[DFT (LDA)] ZnInYLa (F-43m, #216): D(E) averaged from about 0.2 eV below to about 0.2 eV above EF = 0.942 states/eV per atom, ⟨vF⟩ = 2.402 10⁵ m/s
[DFT-r2SCAN] AuAsTe4 (C2/m, #12), -1.5% uniaxial deformation along [100]: D(E) averaged from about 0.2 eV below to about 0.2 eV above EF = 0.464 states/eV per atom, strain energy = 0.730 meV per atom, uniaxial normal stress (compression negative) = -0.619 GPa
[DFT-PBEsol] ZrRhPdAu (Pmmm), -0.8% uniaxial strain along [010]: D(E) averaged from about 0.2 eV below to about 0.2 eV above EF = 0.179 states/eV per atom, ⟨vF⟩ = 3.780 10⁵ m/s, strain energy = 0.587 meV per atom, uniaxial normal stress (compression negative) = -1.515 GPa
[DFT-r2SCAN] Ni2CoPtSi2 (P4mm, #99) (remark: doubtful: a missing or small moment may come from starting with too little spin, or none): D(E) averaged from about 0.2 eV below to about 0.2 eV above EF = 0.542 states/eV per atom
[SCAN] SrIrGa3 (I4mm): D(E) averaged from about 0.2 eV below to about 0.2 eV above EF = 0.471 states/eV per atom
[DFT-r2SCAN] Ti6AgAl (P-6m2) (remark: doubtful: the average over energy may be far from the value at the Fermi level itself, and can even change the other way): D(E) averaged from about 0.2 eV below to about 0.2 eV above EF = 1.398 states/eV per atom
[DFT (LDA)] Mg2Au2Y (I4/mmm, #139): D(E) averaged from about 0.2 eV below to about 0.2 eV above EF = 0.505 states/eV per atom
[DFT-r2SCAN] TaNbN (P31m): D(E) averaged from about 0.2 eV below to about 0.2 eV above EF = 0.349 states/eV per atom